Calculations on CH$_3$CH$_2$O on PF$_3$-precovered Ir(111) (2.9 PF$_3$/nm²) (1.03 nm² cell) with r2SCAN+rVV10//rev-vdW-DF2 (remark: the same calculation in rev-vdW-DF2 missed its lab check on clean surfaces) yield a ΔE$_{form}$ with CH$_4$, H$_2$O and H$_2$ gases as the energy reference of 1.55 eV and a change in E$_{ads}$ with respect to the pristine surface (positive = less strongly bound) of 0.07 eV.
Calculations on NH2NH adsorbed on Rh(211) precovered with 2.8 CH2CHCH2 per nm² (1.07 nm² cell) with rev-vdW-DF2 (remark: this method missed its lab check on clean surfaces; the layer rearranges into a higher form than its reference, and a lower one may exist) yield an E$_f$ (vs. NH$_3$(g), H$_2$(g)) of 0.83 eV and a change in E$_{ads}$ with respect to the pristine surface (positive = less strongly bound) of 0.53 eV.